adlayer of dmbd on Ru(0001), 1.02 nm² cell, dmbd: 2,3-dimethylbutadiene by RPBE//rev-vdW-DF2 (remark: not checked against measurements; a forced packing, past saturation) => mean adsorption energy per adsorbate (negative if bound) (3.9 per nm²) 1.25 eV
gallium mononitride (GaN), N-site Si, charge 0, spin 1/2, about C1 symmetry, nucleus: Ga with 3 N at 1.91 to 1.93 Å and 1 Si at 2.31 Å, 2.31 Å from the atom with the most spin by HSE06 (remark: the isotropic part lacks core polarization) => principal ⁶⁹Ga hyperfine value (smallest in size) 137 MHz, principal ⁶⁹Ga hyperfine value (middle in size) 138 MHz, principal ⁶⁹Ga hyperfine value (largest in size) 342 MHz